| Formula | System | Theory | Remark | Result |
|---|---|---|---|---|
| carbon-bridged OSG (SiCOH) with bridging CH<sub>2</sub>:O = 1:3 (model Si<sub>32</sub>C<sub>16</sub>O<sub>48</sub>H<sub>32</sub>) | reaction Si-O + HCl → Si-Cl + H-O of one molecule with one Si-O bond, at one 1.63 Å bond picked for a low transition state, with the attacked Si bonded to 3 O and 1 C, and the leaving O to 2 Si at an angle of 130° to the bond | r2SCAN+rVV10 | this method missed its lab check on reaction energies; the glass is a bond-switching model; the attacked bond doesn't fully break | ΔG of reaction at 25 °C, 1 bar per gas 1.10 eV; ΔG of reaction at 400 °C, 1 bar per gas 1.69 eV; ΔG of reaction at 900 °C, 1 bar per gas 2.43 eV |
| the aqueous cleavage of the Si-N bond of Si(CH3)(OH)2-NHSiH3 (a cluster model of SiCN) by F⁻ | 3 further explicit waters, etchant at 1 mol/L, associative path | DLPNO-CCSD(T)/CBS//B3LYP-D4 plus ωB97M-V/SMD solvation | this method missed its lab check | free energy of the pre-reaction complex with respect to the isolated reactants at 25 °C 28.1 kJ/mol; ΔG‡(TS1) vs. separated reactants (Si–F formation, 25 °C) 59.0 kJ/mol; ΔG of the first intermediate (adduct) vs. separated reactants at 25 °C 50.6 kJ/mol; Gibbs energy ΔG of transition state 2 (transfer of hydrogen) relative to the infinitely separated reactants at 25 °C 81.9 kJ/mol; G(INT2, adduct) − G(separated reactants) at 25 °C 74.2 kJ/mol; free energy of the product complex with respect to the isolated reactants at 25 °C -0.1 kJ/mol |